DFT results

crystal; space group; case; theory; remark; result
NO* dissociation to N* and O* on the Ru(10-15) surface; -; -; harmonic transition-state theory on r2SCAN+rVV10//rev-vdW-DF2; the same calculation in rev-vdW-DF2 missed its lab check on barriers; "log10 of the forward rate constant in s⁻¹ (200 °C) 12.6; log10 of the forward rate constant in s⁻¹ (300 °C) 12.7; log10 of the forward rate constant in s⁻¹ (400 °C) 12.7; log10 of the backward rate constant in s⁻¹ (300 °C, per site at unit coverages) -6.7"
aqueous cleavage of the Si-O bond of SiF2-O in the ring SiF2O(SiH2O)4 (a cluster model of SiO2) by HF2⁻; -; 3 additional explicit water molecules, 1 M etchant, associative mechanism; ωB97M-V/SMD//B3LYP-D4; this method missed its lab check; "Gibbs energy barrier at 25 °C (largest rise from the reactants or any minimum reached first) 23.9 kJ/mol; log10 of the Eyring rate per bond in s⁻¹ (25 °C, 1 mol/L of etchant) 8.6; log10 of the second-order Eyring rate constant per bond in L mol⁻¹ s⁻¹ (25 °C, dilute limit) 8.6"
hydroxylated α-cristobalite SiO2(101) (single silanols, 4.9 OH/nm²); -; "C atom (in C6H14NSi; bonded to 2 H, N and C; one of 2 alike) of the adsorbed product of the step O-H* + SiMe3(NC4H8) → O-SiMe2(NC4H8)* + CH4, surface coverage 0.61 nm⁻²"; r2SCAN ΔSCF on r2SCAN+rVV10 geometries; "its lab check passed, but had no case like this; the product may have lower forms"; core-level C 1s binding energy (from the vacuum level of the adsorbate-free surface, calibrated to one measured line) 291.09 eV
2×1-reconstructed Si(001) with unrebonded SB steps, otherwise H-terminated; -; reaction B2H6(g) → BH3* + BH3(g) (dissociative adsorption) at two neighbouring atoms of a step's edge (bare Si and bare Si), surface cell area 4.73 nm²; r2SCAN+rVV10; -; "zero-point correction to the adsorption energy before reaction 0.03 eV; zero-point correction to the reaction energy (from the separated reactants to the separated products) -0.18 eV"
electron-impact dissociative attachment of GaH3(NH3) gas forming GaH2(NH3) and H⁻; -; -; CCSD(T)//ωB97X-D3(BJ); not checked against measurements; thermochemical threshold energy at 0 K 2.85 eV
zinc-blende GeSi; F-43m; Fe on Si's site; HSE06 hybrid DFT; "less sure for a partly filled d or f shell; this method missed its lab check"; "transition level above valence band (0/-1) 0.50 eV; transition level below conduction band (0/-1) 0.60 eV"
an isolated pair of neutral Ba and Au atoms; -; lowest electronic state found, head-on collision, by centre-of-mass energy; scalar-relativistic PBE0; not checked against measurements; "distance of closest approach (at 1000 eV) 0.780 Å; distance of closest approach (at 3000 eV) 0.574 Å"
the reaction HiPr-amd* → iPr-amd* + H* on Si-terminated CoSi2(111); -; HiPr-amd: N,N'-diisopropylacetamidine, iPr-amd: N,N'-diisopropylacetamidinate; RPBE//rev-vdW-DF2; the barrier may be too low, as DFT didn't follow the whole path; "activation barrier from the adsorbed reactant 1.02 eV; energy of the transition state relative to the gas-phase reactant 0.95 eV"
cleavage of fluorine from surface-bound SiFI2, with SiI2 and F both staying adsorbed, on tetragonal MoSi2(112) terminated by silicon; -; -; harmonic transition-state theory on RPBE//rev-vdW-DF2; only an estimate, as no saddle converged; "log10 of the forward rate constant in s⁻¹ (200 °C) 7.0; log10 of the forward rate constant in s⁻¹ (300 °C) 8.0; log10 of the forward rate constant in s⁻¹ (400 °C) 8.7"
Ge (germanium); -; substitutional gadolinium impurity, μ_Gd − μ_Gd(elemental) = 0 eV, μ_Ge − μ_Ge(elemental) = 0 eV; r2SCAN with HSE06 band edges; "an unsure finite-size correction; the guest's 4f shell is frozen; not checked against measurements"; "formation energy with Fermi level at valence band top (charge -1) 1.67 eV; formation energy with Fermi level at valence band top (charge -2) 2.80 eV; formation energy with Fermi level in mid gap 1.29 eV"
W; Im-3m; randomly placed interstitial H atoms, 6.0 per 100 lattice sites; DFT (PBEsol); -; "typical distance from H to the nearest H 3.72 Å; typical distance from H to the nearest W 1.83 Å; typical distance from W to the nearest W 2.70 Å"
gas-phase dissociative electron attachment e⁻ + nBuOH → nBu⁻ + OH; -; parent molecule: 1-butanol; PBE0-D3(BJ)//ωB97X-D3(BJ); not checked against measurements; thermochemical threshold energy at 0 K 4.01 eV
[MoO2(H3SiO4)(OH)(H2O)2] species in an aqueous medium; -; "distorted octahedral, singlet, ligand bound by 1 O, protonated at O ×3; ligand, in any protonation state: silicate"; B3LYP-D4/C-PCM with no outer waters; -; highest harmonic wavenumber 3811 cm-1
gaseous ZrH2Cl; -; name: chlorodihydridozirconium; PBE0-D3(BJ)//ωB97X-D3(BJ); "not checked against measurements; a structure keeps a stray imaginary mode"; "vertical ionization energy 7.90 eV; adiabatic ionization energy 7.48 eV; vertical electron affinity 0.94 eV"
bare Rh(111); -; "surface Rh atom (bonded to H and 9 Rh, and to S of the adsorbate; 0.1 Å above the adsorbate-free surface's top heavy atom) beside reacted EtSH (split into C2H5S (on Rh) and H (on Rh)), coverage 1.01 per nm²"; PBEsol ΔSCF on r2SCAN+rVV10 geometries; "its lab check passed, but had no case like this; other products may be lower"; "core-level Rh 3d5/2 binding energy (from the Fermi level, calibrated to one measured line) 307.09 eV; core-level Rh 3d5/2 binding-energy shift (relative to the substrate's own line) -0.13 eV"
amorphous InGaZnO_x (In/Ga/Zn molar ratio 1/2/1); -; "Ga atom (bonded to 4 O; 3.86 Å from the defect) at interstitial H (charge -1; as H on metal; nearest metals Zn at 1.8 Å, In at 1.9 Å, Zn at 2.8 Å, Ga at 3.0 Å and Zn at 3.2 Å)"; r2SCAN meta-GGA; "such values missed their lab check; a learned potential made the glass; usually not the lowest form at this charge; includes a lasting rearrangement of the glass; the sign means little, as η is near 1"; "quadrupole coupling C_Q of ⁷¹Ga 11.3 MHz; field-gradient asymmetry η 0.96"